{"compound": "zirconium disilicide (ZrSi2)", "space_group": "Cmcm", "system": "Ar(i) migration, resting state: Ar_Si + kicked-out Si", "method": "r²SCAN+rVV10 on rescaled r²SCAN geometries", "remark": "not checked against measurements; the small cell strains the saddle, raising its energy; reaching this path from the most stable site may cost more", "migration barrier for diffusion within the (010) plane (without zero-point energy) [eV]": 0.85, "migration barrier for diffusion within the (010) plane (with zero-point energy from r2SCAN) [eV]": 0.83}